First-principles data

* α-cristobalite SiO2(101) with 4.9 single silanols per nm², reaction O-WF5* + BH3 → O-WHF4* + BH2F (ligand swap with a co-reactant; following O-H* + WF6 → O-WF5* + HF; the grafted W is bonded to one O of the surface), 1.63 nm² cell: transition-state theory on rev-vdW-DF2//r²SCAN+rVV10 (remark: not checked against measurements; a higher saddle may lie on the way; a lower path may exist; the products lie above the transition state) log k (base 10, s⁻¹) referenced to the adsorbed state, T = 300 °C 4.1, log k (base 10, s⁻¹) referenced to the adsorbed state, T = 400 °C 5.3
* chlorine-passivated Si0.5Ge0.5(100)-2×1 surface with a single Cl bonded to every dimer atom, etch step (*Ge)2SiCl2 + Cl2(g) → (*Ge)SiCl3 + *GeCl (Cl2 breaking the Si-Ge back bond; once the site has reacted with 1 Cl2), at the Si that starts bonded to Cl at 2.03, Cl at 2.09, Ge at 2.37 and Ge at 2.43 Å, whose 2.43 Å bond breaks, 1.22 nm² cell: HSE06-D3(BJ)//r²SCAN+rVV10 (remark: not checked against measurements; includes the strain of a crowded layer; one random arrangement of the alloy) E_ads = E(surface + reactant) − E(surface) − E(reactant) -0.24 eV, energy of the product state with respect to the non-interacting reactants -2.15 eV, reaction energy E_rxn of product formation at the best site located, referenced to infinitely separated reactants -2.49 eV